1. fluorite-type O2Si: PET-MAD-S 1.6+D3(BJ) (machine-learned potential) ΔE relative to P1 1236 meV atom⁻¹